Simulation summary

Calculations on a C atom (in C12H10Co2O6; bonded to O and Co; one of 5 alike) of reacted dicobalt hexacarbonyl tert-butylacetylene (rearranged) on clean m-ZrO₂(1̄11) (adsorbate coverage of 0.75 per nm²) with r2SCAN ΔSCF on r2SCAN+rVV10 geometries (remark: not checked against measurements; other products may be lower) yield an initial-state part of the C 1s shift (relative to C bonded to O and Co in gaseous CCTBA, a mean over 6 such atoms) of 0.73 eV.
Calculations on Re at the Cd position (ReCd) in zinc-blende CdTe (F4̄3m) (overall spin moment 4 μB when the defect charge is +1, 5 μB when it is 0, metastable arrangement when it is +1) with HISS yield a mass-weighted displacement ΔQ between charge states +1 and 0 of 6.71 amu^½ Å and a maximum displacement of any atom between the q = +1 and q = 0 geometries of 0.19 Å.
With HISS, we obtain for the Mg-vacancy pair (MgAl–VO) in α-Al₂O₃ (N↑ − N↓ equivalent to 0 μB at q = +1 and 1 μB at q = 0) (remark: such values missed their lab check) a PL FWHM (0 K, electron capture, initial charge +1) of 0.78 eV and a 0 K emission peak width (FWHM) for capture of a VBM hole by the 0 charge state of 0.80 eV.
Calculations on Ir(acac)(CO)₂* → Ir(acac)(CO)* + CO* on Ir(211) (B precoverage 2.2 nm⁻²) (1.82 nm² cell, acac: acetylacetonate) with rev-vdW-DF2 (remark: this method missed its lab check on clean surfaces' barriers) yield an intrinsic activation energy of the surface step, from the adsorbed reactant of 0.20 eV and a saddle-point energy with respect to the gaseous reactant of -3.32 eV.
Calculations on Al₃Sc (Pm3̄m) (ordered fcc (L1_2), tensile axis ∥ [210], σ_ij = 0 except for the axial component) with RPBE (remark: the same calculation in r2SCAN missed its lab check) yield a tensile σ_ideal (first true-stress peak) of 10.0 GPa.
With HSE06 on r2SCAN geometries, we obtain for an O atom (bonded to 3 In; 1.67 Å from the defect) at interstitial H (charge +1; as a hydroxyl; nearest metals In at 2.3 Å, In at 2.6 Å, In at 2.7 Å, In at 2.7 Å and Ga at 3.0 Å) in a-InGaO (In:Ga = 2:1) (remark: such values missed their lab check; a learned potential made the glass) a C_Q (e²qQ/h) of ¹⁷O of 4.75 MHz.
Calculations on Se at the F position (SeF) in CaF₂ (Fm3̄m) with r2SCAN with HSE06 band edges (remark: an unsure finite-size correction; the carriers may be the host's own; a charge may not be stable; the host's gap may be too narrow; this method missed its lab check) yield a (+5/+3) thermodynamic transition level above the valence band edge of 1.38 eV and a (+5/+3) thermodynamic transition level below the conduction band edge of 8.06 eV.
With LAK on r2SCAN geometries, we obtain for an O atom (bonded to 2 In and 1 Ga; 2.79 Å from the defect) at an O vacancy with one H 2.6 Å away (charge -1; as H on metal; the missing O was bonded to 3 In; the metals nearest to the vacant site are In at 1.5 Å, In at 2.0 Å, In at 2.3 Å, Ga at 3.1 Å and Zn at 3.2 Å) in amorphous 2:3:1 indium-gallium-zinc oxide (remark: such values missed their lab check; a learned potential made the glass; metals trap two of the electrons, and in HSE06 such forms are almost never as stable as charge +1) a C_Q (e²qQ/h) of ¹⁷O of 4.04 MHz.
With rev-vdW-DF2, we obtain for atomic Si adsorbed on Si-terminated IrSi(011) (axes b < a < c) precovered with 7.6 Si per nm² (1.57 nm² surface supercell) an adsorbate net charge from Bader charge analysis of 0.22 e, an adsorption-induced work function change of 0.10 eV and an upper end of the adsorbate's harmonic vibrational spectrum of 301 cm-1.
Calculations on the recoil ejection of HfF from the surface of monoclinic HfO₂(1̄11), starting from the bare surface, with 2 F put in place of O at 3.1 per nm² (outward-normal kick to the whole HfF group incl. shared ligands, 4 Hf-O, 2 Hf-F and 1 F-Hf bonds to the surface, Hf 1.78 Å below the highest atom, 1.31 nm² cell, 0 K) with HSE06 on r2SCAN geometries (remark: not checked against measurements) yield a neutral HfF removal energy at frozen geometry of 21.79 eV.
With LAK on r2SCAN geometries, we obtain for an In atom (bonded to 6 O; 2.13 Å from the defect) at an O vacancy with one H 4.2 Å away (charge -1; as H on metal; the missing O was bonded to 4 Zn; the metals nearest to the vacant site are Zn at 1.5 Å, Zn at 1.7 Å, In at 2.1 Å, Zn at 2.7 Å and Zn at 3.3 Å) in amorphous 1:1:4 indium-gallium-zinc oxide (remark: such values missed their lab check, which had only other elements; a learned potential made the glass; it may ionize in a larger cell; metals trap two of the electrons, and in HSE06 such forms are almost never as stable as charge +1) an indium-115 quadrupolar coupling C_Q of 283 MHz.
Calculations on a 6-atom Ti cluster on α-cristobalite SiO2(101) with 2.4 OSiMe3 and 2.4 OH per nm² (lowest form found, unreacted with the surface) with HSE06+D3(BJ)//r2SCAN+rVV10 (remark: the same calculation in r2SCAN+rVV10 missed its lab check; may include a change of the surface itself; an atom lies within the surface; includes the cost of raising sunken adatoms to the surface; a much lower form may have been missed; rests on an intact structure that is metastable against reacting with the surface; the program warned about an electronic state; the flat form may be barely stable, or a saddle; the heaped form may be barely stable, or a saddle; the flat form isn't level) yield a cluster binding energy per atom vs. separated adatoms on the surface (positive = bound) of 1.63 eV.
With rev-vdW-DF2, we obtain for the band of the antisymmetric Mo-N stretch of N bonded to C and three Mo (the lower in wavenumber of 2 such; one mode per cell) at the reacting site after the step NMe2* → NMe* + CH3* (earlier: NMe2 is adsorbed alone) on Mo(110) (clean) (1.1 nm² supercell) (remark: not checked against measurements; the product may have lower forms) an infrared intensity per cell for polarization perpendicular to the surface of 0.0 km/mol.
Calculations on Ga diffusing along the Cu(111)/TiN(111) CSL interface (N termination) (domain-matched at 4:3 surface unit cells, 30° twist, TiN carrying strains of -2.4% and -2.4%) with GGA-PBEsol (remark: the same calculation in r2SCAN missed its lab check; an idealized interface) yield an E_seg relative to the most stable bulk Cu site (negative = bound) of 0.00 eV.
Calculations on the band of the bend of SiH bonded to three Si (2 modes per cell) at the reacting site after the step Ge2H6(g) → Ge2H5* + H* (at two bonded surface atoms (bare Si and bare Si)) on otherwise H-saturated Si(110) surface (1.3 nm² supercell) with GGA-PBEsol (remark: not checked against measurements; the product may have lower forms) yield an infrared intensity per cell for polarization perpendicular to the surface of 63 km/mol.
Calculations on Al on Si's site with added H near the interface of nitrided SiO2 on 4H-SiC(11-20) (Δz = 2.1 Å into 4H-SiC from interface 1) with r²SCAN (remark: one site in one model; shallow levels aren't counted; its depth differs with its charge) yield a most stable charge state from the VBM to the CBM of 4H-SiC of 0.00 e.
With TASK, we obtain for P on Si's site near the interface of SiO2 on Si0.75Ge0.25(001) strained to Si (interface 1, depth 1.1 Å into a-SiO₂, 4 oxygen neighbors) (remark: one site in one model; the same calculation in HSE06 missed its lab check) a spacing of the (q/q−1) and (q+1/q) charge transition levels, U_eff = ε(q/q−1) − ε(q+1/q), at q = 0 of -1.73 eV.
Calculations on the aqueous cleavage of the Si-Ge bond of SiH2-Ge on an edge of a ten-atom cage cut from silicon and capped with H, as on a (100) face, with Si elsewhere (a cluster model of SiGe) by F⁻ (with 3 extra explicit water molecules and 1 M etchant, via an associative route) with r2SCAN-D4/SMD//B3LYP-D4 (remark: this method missed its lab check; no saddle was found, so a constrained structure stands in for it) yield a G_rel(TS2) at 25 °C (Si–Ge bond rupture, isolated reactants = 0) of 65.5 kJ/mol.
Calculations on an O atom (neighbours Ga at 1.83 Å (which has 5 O), Ga at 1.89 Å (4 O), Ga at 1.94 Å (5 O); 3.16 Å from the defect) at an O vacancy holding one H (charge +1; as H on metal; the missing O was bonded to 3 Ga; nearest metals Ga at 1.7 Å, Ga at 2.1 Å, Ga at 2.3 Å, Ga at 3.3 Å and Ga at 3.3 Å) in amorphous Ga₂O₃ (a-Ga₂O₃) with HSE06 ΔSCF on r2SCAN geometries (remark: not checked against measurements; a learned potential made the glass; without the cell's charged background, about 0.2 eV higher per unit of positive charge) yield a core-electron binding energy shift ΔCEBE of O 1s from the O mean in the defect-free film of -0.31 eV.
With r²SCAN, we obtain for a Ga atom (bonded to 4 O; 3.89 Å from the defect) at an O vacancy (charge 0; the missing O was bonded to 1 Ga and 3 Zn; nearest metals Zn at 1.6 Å, Zn at 1.6 Å, Zn at 1.9 Å, Ga at 2.2 Å and Ga at 3.2 Å) in a-GaZnO (Ga:Zn = 1:1) (remark: such values missed their lab check; a learned potential made the glass) a ⁷¹Ga quadrupole coupling constant (C_Q) of 19.1 MHz and an EFG asymmetry parameter η of 0.34.
Calculations on hexafluorobutadiene adsorbed on GaN(0001), with NH2 on three in four of the top Ga atoms and NH3 on the rest (coverage 0.95 × 10¹⁴ cm⁻², molecular state) with ωB97M-V//r2SCAN+rVV10 (remark: not checked against measurements; the slab has an unscreened polarization field; at best metastable, as a reacted form is lower in r2SCAN+rVV10) yield an energy of adsorption, negative when adsorption is favorable of -0.47 eV.
Calculations on the recoil ejection of I from the surface of initially bare Cu(111), then modified (added I: 1.5 per nm²) (kick along the outward normal to the I atom, which has 3 I-Cu bonds to the surface and is outermost, 0.66 nm² cell at 0 K) with r2SCAN molecular dynamics (remark: this method missed its lab check on differences between elements' cohesive energies) yield a minimum recoil energy for ejection of 3.06 eV and a threshold recoil energy as a multiple of the removal energy without relaxation of 1.06.
Calculations on the reaction N-Zr(NEtMe)3* + N2H4 → N-Zr(NEtMe)2(NHNH2)* + HNEtMe (co-reactant's ligand exchange; following N-H* + Zr(NEtMe)4 → N-Zr(NEtMe)3* + HNEtMe; the grafted Zr is bonded to one NH and one NH2 of the surface) on (0001) surface of β-Si₃N₄ covered with NH₂ (6.0 nm⁻²) and NH (6.0 nm⁻²) (1.50 nm² surface cell) with r2SCAN+rVV10 (remark: not checked against measurements) yield a ΔE from infinitely separated reactants to infinitely separated products of 0.27 eV, a reaction energy at the best site found, after byproduct desorption and relative to the separated reactants of -0.42 eV, an energy of the adsorbed products relative to the separated reactants, prior to desorption of 0.11 eV and a desorption energy of the gas-phase product of 0.16 eV.
With transition-state theory on r2SCAN-D4//PBE0-D3(BJ), we obtain for the gas-phase reaction Mg(OMe)2 + NH3 → Mg(NH2)(OMe) + MeOH (remark: not checked against measurements; the saddle lies below the separated products; the reactants first form a complex; the barrier from the reactants' complex may be much higher) a log10(k_obs/s⁻¹) under pseudo-first-order conditions, 100 Pa co-reactant, 200 °C of 1.7, a log10(k_obs/s⁻¹) under pseudo-first-order conditions, 100 Pa co-reactant, 300 °C of 2.9 and a log10(k_obs/s⁻¹) under pseudo-first-order conditions, 100 Pa co-reactant, 400 °C of 3.7.